We ran PET-OMat-S (machine-learned potential) on a (100) slab of Pt₂Ni₃ in C2/m (7.5 Å thick film) and found that its surface energy is 2.40 J/m².
We ran PW91 on a (100) slab of Cs₂Se₃ in Cmc2₁ (4.1 Å thick film) (remark: doubtful: it includes the strain energy of another functional's geometry) and found that its surface energy is 0.18 J/m².
We ran DFT-PBEsol on the (110) surface of InCo in Pm-3m (8.7 Å film) and found that its surface energy is 1.36 J/m².
When a (11-20) slab of FePt (iron platinum) in R-3m (8.1 Å thick film) is calculated with SevenNet-l3i5 (machine-learned potential), the surface energy is 1.83 J/m².
When the (10-10) surface of ZrTi2 in P6/mmm (4.0 Å film) is calculated with PET-OMat-S (machine-learned potential), the surface energy is 1.89 J/m².
We ran DFT-r2SCAN on the (001) surface of monoclinic InGaO3 in C2/m (17.7 Å film) and found that its surface energy is 1.60 J/m².
We ran DFT-PBEsol on a (100) slab of Ge₂Sb₂Te₅ (GST225) in P-1 (10.2 Å thick film) and found that its surface energy is 0.25 J/m².
When a (101) slab of TaP₄ in P4/mmm (5.4 Å thick film) is calculated with DFT-PBE (remark: doubtful: it includes the strain energy of another functional's geometry), the surface energy is 0.59 J/m².
We ran EAM (force field) on a (100) slab of NiCu₆ in C2/m (4.1 Å thick film) and found that its surface energy is 2.29 J/m².
We ran DFT-PBE on a (11-20) slab of TaWC in P3m1 (6.1 Å thick film) (remark: doubtful: it includes the strain energy of another functional's geometry) and found that its surface energy is 3.60 J/m².
When a (010) slab of PbCl2-type calcium difluoride (3.6 Å thick film) is calculated with DFT-PBEsol, the surface energy is 0.32 J/m². In the lab, CaF2 (phase not stated) shows a surface energy of 0.45 J/m² (78 K).
We ran DFT (LDA) on the (100) surface of ZrTiSi2 in P21/m (5.1 Å film) (remark: doubtful: it includes the strain energy of another functional's geometry) and found that its surface energy is 2.14 J/m².
When a (100) slab of Ga₄AlAs₅ in Imm2 (8.1 Å thick film) is calculated with PBE+D3(BJ) (remark: doubtful: it includes the strain energy of another functional's geometry), the surface energy is 0.86 J/m².
When the (110) surface of L10 NiCu in P4/mmm (14.0 Å film) is calculated with MACE-MPA-0 (machine-learned potential), the surface energy is 1.86 J/m².
We ran DFT-PBEsol on a (010) slab of WRuO₄ in Cmmm (6.8 Å thick film) and found that its surface energy is 1.24 J/m².
When the (100) surface of TiSi in Cmmm (3.6 Å film) is calculated with DFT-PBEsol, the surface energy is 1.75 J/m².